Computed values

Formula, Symmetry, System, Functional, Result
SO2 (sulfur(IV) oxide), #4, at 1.5 GPa, r2SCAN+D3(BJ), lowest optical-branch frequency at the BZ center (negative for an imaginary mode) 71.44 cm⁻¹
Mg3PtAl3Ge2, #189, -, GGA-PBEsol, enthalpy of formation -0.47 eV/atom